Computed values

r2SCAN+rVV10 predicts that Rb2TaCl4F2 (C2/m) has a hole mass (along b) of 41 m_e. r2SCAN+rVV10 gives C8H14CuO12 (P21) a formation energy of -0.83 eV per atom. DFT-r2SCAN predicts that AgBiZnF$_{6}$ (P$\bar{3}$1c, no. 163) has a mean Bader charge (Ag) of 0.81 e, a mean Bader charge (Bi) of 2.25 e, a mean Bader charge (Zn) of 1.51 e and a mean Bader charge (F) of -0.76 e. DFT-r2SCAN gives Ti4CuZnN2 (P-6m2) a colour CIELAB (L*) of 75, a colour CIELAB (a*) of 0.00, a colour CIELAB (b*) of -3 and a colour CIELAB (C*) of 3. r2SCAN+U predicts that BaMn$_{3}$(CO$_{3}$)$_{4}$ (R32, no. 155) has an electron density of states mass of 3.1 m_e, an effective density of conduction states at 300 K of 1.4e+20 per cm³, a distance to the next conduction band of its spin of 0.09 eV, a hole mass of 5.6 m_e, a hole density of states mass of 6.9 m_e and an effective density of valence states at 300 K of 4.5e+20 per cm³. DFT-r2SCAN gives Sc$_{6}$Ni$_{5}$Ag (Cmmm, no. 65) a mean Bader basin volume (Sc) of 11.1 Å³, a mean Bader basin volume (Ni) of 21.1 Å³ and a mean Bader basin volume (Ag) of 24.0 Å³. r2SCAN+rVV10 gives C$_{6}$H$_{6}$N$_{4}$O$_{3}$Pb (P$\bar{1}$, no. 2) an elastic constant (C24) of 6.4 GPa, an elastic constant (C25) of -1.2 GPa, an elastic constant (C26) of 12.9 GPa, an elastic constant (C34) of 2.5 GPa, an elastic constant (C35) of -1.3 GPa and an elastic constant (C36) of 1.0 GPa. DFT-r2SCAN predicts that Sc8CS3 (R-3m) has an interband ε2 (3 eV) of 7.8 and an interband ε2 (5 eV) of 6.3. DFT-r2SCAN predicts that Cs$_{2}$RbCdF$_{5}$ (Immm, no. 71) has a hole mass (along a) of 0.68 m_e. DFT-r2SCAN predicts that TaMoAs4 (Cm) has a nearest neighbours (As–As) of 2.47 Å, a nearest neighbours (Mo–As) of 2.59 Å and a nearest neighbours (Ta–As) of 2.65 Å. DFT-r2SCAN gives TaNbIrPt (Pmmm) a nearest neighbours (Nb–Ir) of 2.82 Å and a nearest neighbours (Ta–Pt) of 2.82 Å. r2SCAN+rVV10 gives C$_{13}$H$_{10}$FNO (P2$_{1}$, no. 4) a hole mass (along b) of 1.1 m_e, a hole mass (at 3° from the normal to the bc plane) of 9.6 m_e and a hole mass (at 3° from c) of 34 m_e.